gaseous Al(OH)3, name: trihydroxoaluminium / CCSD(T)//ωB97X-D3(BJ) (remark: not checked against measurements) / IP_vert: 12.18 eV / IE_ad: 11.18 eV
a single Cu adatom at a B step (with a triangular microfacet), with Ge in every second site of its edge, of Cu(111) / RPBE (remark: the same calculation in r2SCAN+rVV10 missed its lab check on barriers; the added element's arrangement is assumed) / Ea for hopping on the upper terrace: 0.102 eV / step-edge diffusion barrier (hopping along the step's foot): 0.343 eV / activation energy for hopping down over the step edge, starting at the upper edge: 0.308 eV / saddle-point energy for hopping down the step relative to the terrace-diffusion saddle point: 0.399 eV / exchange barrier for interlayer transport down the step, measured from the upper-edge site: 0.087 eV / step-edge (Ehrlich–Schwoebel) barrier for interlayer exchange, descent saddle minus terrace saddle: 0.177 eV
reaction CH2NH2* → CHNH2* + H* on MnP-type RhSi(011) / non-spin-polarized r2SCAN+rVV10//rev-vdW-DF2 in VASP (remark: the same calculation in rev-vdW-DF2 missed its lab check; these minima needn't be the lowest) / activation barrier of the forward step, referenced to the local minimum just before the saddle point: 0.876 eV / reverse activation barrier from the local minimum immediately after the transition state: 0.244 eV
H-covered Si(001)-2×1, reaction H* + H* → H2(g) (recombinative desorption) at the two atoms of one dimer (Si-H and Si-H), 2.36 nm² cell / transition-state theory on HSE06-D3(BJ)//r2SCAN+rVV10 with a CCSD(T) cluster correction (remark: r2SCAN+rVV10 missed its lab check on barriers) / log k (base 10, s⁻¹), 400 °C: -7.7 / log k (base 10, s⁻¹), 600 °C: -2.8 / log k (base 10, s⁻¹), 800 °C: 0.2 / log k (base 10, s⁻¹), 1000 °C: 2.3
low-density amorphous InGaZnO4 (4.75 g/cm³), Ga atom (neighbours O at 1.83, 1.85 and 1.86 Å; H at 1.60 Å; nearest metal Zn at 3.12 Å; 1.6 Å from the defect) at an O vacancy holding one H (charge +1; as H on metal; the missing O was bonded to 2 In, 1 Ga and 1 Zn; nearest metals Zn at 2.1 Å, Ga at 2.2 Å, In at 2.6 Å, In at 2.7 Å and Ga at 3.3 Å) / HSE06 ΔSCF on r2SCAN geometries (remark: not checked against measurements; a learned potential made the glass; without the cell's charged background, about 0.2 eV higher per unit of positive charge) / Ga 2p core-level binding energy shift relative to the Ga average in the defect-free film: -0.09 eV
vanadium difluoride (VF2) in P42/mnm / rev-vdW-DF2 (remark: not checked against measurements; has imaginary modes; open d shells are described poorly without a U) / enthalpy of formation at 298 K from solid V and F2 gas at 1 bar (harmonic approximation): -2.531 eV atom⁻¹
the product complex of the gas-phase reaction CH3CH2SH + Si(OCH3)(OSiH3)3 → CH3OH + Si(OSiH3)3(SCH2CH3), singlet; second reactant: a molecular model of a methoxy group; surface modeled: silica / ωB97X-D3(BJ) / entropy change from the isolated reactants at 298 K and 1 bar: -205.1 J/(mol K) / Hirshfeld group charge Q of the atoms originating from the first reactant: 0.14 e
H2(a) → 2 H(a) over Mo(110) predosed with H to 10.7 atoms/nm², supercell area of 1.12 nm² / harmonic transition-state theory on RPBE//rev-vdW-DF2 (remark: it may split as it lands) / log10 of the forward rate constant in s⁻¹ at 200 °C: 13.0 / log10 of the forward rate constant in s⁻¹ at 300 °C: 13.0 / log10 of the forward rate constant in s⁻¹ at 400 °C: 13.0
transition state for O diffusion into Si-terminated CoSi2(111), between the most favorable site in the first 2.58 Å below the surface and the most favorable one 2.58–5.16 Å down, 2.0 O atoms/nm² / rev-vdW-DF2 / h_O above the clean-surface top atomic plane: -2.92 Å / O–Si nearest-neighbour distance: 1.70 Å / O–Co nearest-neighbour distance: 1.88 Å / QTAIM charge of O: -1.54 e
pseudomorphic Al0.5Ga0.5N on GaN(0001), mean line of the regular Al atoms inside the Al0.5Ga0.5N in a stack / PBEsol on HSE06 geometries (remark: one small model of the interface; the alloy is an ordered stand-in; the frozen core made Al's shifts 12% off in test molecules) / site-to-site standard deviation of the initial-state Al 2p binding energy shift: 0.04 eV
(3-aminopropyl)triethoxysilane adsorbed on amorphous SiO2 with 2.1 OSiMe3 and 2.1 OH per nm², molecular adsorption, coverage 0.69 nm⁻² / RPBE-D3//r2SCAN+rVV10 (remark: not checked against measurements; distant slab atoms move, so it may depend on the cell's size; one small patch, and a learned potential made the glass; the surface is metastable, as it has a lower form) / adsorption energy (negative if bound): -1.26 eV
ferroelectric orthorhombic zirconium(IV) oxide, tin dopant on a zirconium site / hybrid DFT (HSE06) (remark: the host's gap may be too narrow) / (2-/0) charge transition level above the VBM: 4.33 eV / (2-/0) charge transition level below the CBM: 1.20 eV
wurtzite GaN in which Be replaces 4.17% of the cations and O replaces 4.17% of the anions, cell relaxed to zero stress, single Ga46Be2N46O2 SQS, all units switched together via the layered hexagonal phase / r2SCAN+rVV10 (remark: this method missed its lab check; real films switch at far lower fields) / intrinsic Ec from the steepest slope of the path (forward): 37.3 MV/cm / theoretical intrinsic coercivity from the steepest slope of the polarization-reversal path, backward: 37.5 MV/cm
intermediate in the aqueous cleavage of the Si-N bond of SiH3-NHSiH3 (a cluster model of hydrogen-rich nitride or polysilazane) by OH⁻, 3 further explicit waters, etchant at 1 mol/L, associative path; at this point: adduct / ωB97M-V/SMD//B3LYP-D4 / Wiberg bond index of the Si–N bond to the leaving group: 0.72 / partial charge on the central Si from IAO population analysis: 0.98 e / net atomic charge of the leaving N from IAO population analysis: -1.16 e / WBI of the newly formed Si–O bond: 0.40
unsupported (111) nanosheet comprising 5 cationic layers of orthorhombic Pca21-Hf0.5Zr0.5O2, polar axis: c, cation order: alternating Hf/Zr planes, cell: 1×2 (91 Å²), positive face: 1 F⁻ added per cell, negative face: 1 O replaced with F per cell / PBEsol on r2SCAN+rVV10 geometries (remark: not checked against measurements; includes the effect of the field from its faces' net charge) / slab excess energy over the bulk crystal and isolated HF and H2O at 0 K, divided by the combined area of both faces: 1.045 J/m2 / E − E_ref (ref.: bulk monoclinic P21/c with isolated HF and H2O at 0 K): 351.2 meV per cation / energy change relative to the clean slab per surface charge pair added, with HF uptake and H2O release (negative if favourable): -3.460 eV
TiN(111) capped by 1 ML O in the next-layer N positions, with one in three O bearing H, (cyclopentadienyl)trimethoxohafnium adsorbed, 0.93 nm² supercell, gas pressure 10 Pa / transition-state theory on rev-vdW-DF2//r2SCAN+rVV10 (remark: not checked against measurements; crowded by its periodic images) / log10(equilibrium coverage) of the molecularly adsorbed species at 250 °C, as a fraction of sites and with reactions neglected: -5.0